Computed values

compound & space group & system & theory & remark & result & expt. \\
\hline
L12 TiIr3(311) surface & - & 6.9 Å film & DFT-r2SCAN & - & mean distance to the nearest neighbour 2.601 Å; distance between the film's outermost nuclei 5.579 Å; shortest distance between two atoms 2.548 Å & - \\
CsCl-type RuSi & - & Li-for-Si substitution, 1 in 16 & DFT (LDA) & - & density of states within about 0.4 eV of the Fermi level 0.247 states/eV per atom & - \\
La6GeBi2Te3 & C2/m & neutral Ge-on-Te antisite (site 2 of 2), 36-atom cell & r²SCAN+rVV10 & - & density of states within about 0.4 eV of the Fermi level 0.321 states/eV per atom & - \\
AgCu4Al3(11-20) surface & P3m1 & 5.5 Å film & HISS & doubtful: the k-mesh, or the interpolation on it, may be too coarse & density of states within about 0.2 eV of the Fermi level 0.279 states/eV per atom & - \\
Nb6NiCu(100) surface & I4/mmm & 6.9 Å film & HISS & - & density of states within about 0.2 eV of the Fermi level 0.788 states/eV per atom & - \\
RhTeS2 & R-3m & (11-20) surface, 3.5 Å film & r²SCAN+D3(BJ)-ATM+SOC & doubtful & density of states within about 0.2 eV of the Fermi level 0.512 states/eV per atom & - \\
Ag7Al & C2/m & neutral Al on the Ag site (next to 12 Ag), 32-atom cell & DFT-HSE06 & - & density of states within about 0.4 eV of the Fermi level 0.253 states/eV per atom & - \\
In2PAs & Pca21 & (100) surface, 3.6 Å film & DFT-HSE06 & - & electron affinity 3.39 eV & - \\
CrPO4F & C2/c & - & HSEsol & doubtful & calculated widest gap near the Fermi level 1.351 eV & - \\
MgZn3SSe3(11-20) surface & P3m1 & 6.0 Å film & DFT-HSE06 & - & mean distance to the nearest neighbour 2.384 Å; distance between the film's outermost nuclei 4.530 Å; shortest distance between two atoms 2.258 Å & - \\
BaIr2In9 & P6/mmm & Sn-for-In substitution (10-fold site), 1 in 18 & DFT-r2SCAN & - & density of states within about 0.4 eV of the Fermi level 0.258 states/eV per atom & - \\
AuAgF5 & C2/c & - & HSE06+D3(BJ) & - & calculated widest gap near the Fermi level 1.970 eV; calculated gap between filled and empty levels 0.000 eV & - \\
chalcopyrite CuGaS2 & - & Sn-for-Ga substitution, 1 in 8 & DFT-r2SCAN & doubtful & calculated widest gap near the Fermi level 0.386 eV & undoped CuGaS2 (I-42d): band gap = 2.43 eV \\
CdHgZn2Se4 & P-42m & neutral missing Se atom, 32-atom cell & DFT-HSE06 & - & calculated widest gap near the Fermi level 1.994 eV; calculated gap between filled and empty levels 1.994 eV & - \\
PuRh3 & Pm-3m & - & LDA (VWN) & - & density of states within about 0.2 eV of the Fermi level 4.485 states/eV per atom; mean Fermi velocity 0.948 10⁵ m/s & - \\
MgHg2Zn2Te5 & I-4m2 & (100) surface, 4.5 Å film & DFT-HSE06 & - & calculated band gap 2.24 eV & - \\
IrIn2 & Fm-3m & (110) surface, 6.7 Å film & v2-sregTM & doubtful & density of states within about 0.2 eV of the Fermi level 0.502 states/eV per atom & - \\
NbWSi3C5 & P3m1 & neutral Cu at an interstitial site, 40-atom cell & DFT-PBEsol & doubtful: the cells may differ in a second way, such as a distortion that only some of them made, so their differences needn't come from the stated change & density of states within about 0.4 eV of the Fermi level 0.230 states/eV per atom & - \\
CuAg3Cd2Ge2S2Te6 & P1 & - & DFT-PBEsol & - & formation energy -0.16 eV/atom & - \\
kesterite Cu2ZnSnSe4 & - & Ir-for-Cu substitution (site 1 of 2), 1 in 10 & DFT-PBEsol & - & substitution energy 2.44 eV & - \\
LiNbO2 & P63/mmc & Pb substituting for Nb, 1 in 8 & DFT-PBEsol & doubtful: the moment doesn't fit the electron count, so bands are partly filled on this k-mesh & net spin moment of the cell 0.873 μB; largest spin moment on one atom 0.077 μB & - \\
Sc6PdSi2 & P31m & neutral missing Sc atom (11-fold site), 27-atom cell & DFT-PBEsol & - & density of states within about 0.4 eV of the Fermi level 1.140 states/eV per atom & - \\
Al2B4As3PSb2 & Cm & - & DFT-PBEsol & - & bulk modulus 99 GPa & - \\
In3Al2NP4 & Cm & neutral Li at an interstitial site, 30-atom cell & DFT-HSE06 & - & calculated widest gap near the Fermi level 1.138 eV; calculated gap between filled and empty levels 0.000 eV & - \\